| crystal | space group | functional | result |
|---|---|---|---|
| Tl2MnUTe4 | P2/m | r2SCAN+rVV10 | calculated band gap of the insulating spin channel 1.06 eV |
| VMnCoRu | F-43m | r2SCAN with spin–orbit coupling | m_L(V) with spins along the a direction -0.003 Bohr magnetons; m_L(Mn) with spins along the a direction 0.013 Bohr magnetons; m_L(Co) with spins along the a direction 0.044 Bohr magnetons; m_L(Ru) with spins along the a direction -0.007 Bohr magnetons |
| Li2GaVO4 | P-1 | r2SCAN+U | O 2p electron count per atom (filled states) 5.1; centroid of the occupied O 2p PDOS (E_VBM = 0) -4.01 eV |
| Y2TiAlN | P4/mmm | r2SCAN | volume-specific absorption cross-section σ_abs/V of a small sphere in H₂O (400–700 nm) 15 μm²/μm³; volume-specific absorption cross-section σ_abs/V of a small sphere in H₂O (700–1350 nm) 4.4 μm²/μm³ |